Computed values

| Compound | Space group | Method | Remark | Energy relative to the P4/mmm order with 67% unlike pairs [meV/atom] |
|---|---|---|---|---|
| AlFe2Ge | Fmm2 | vdW-DF2 | doubtful: it includes the strain energy of another functional's geometry | -3.804 |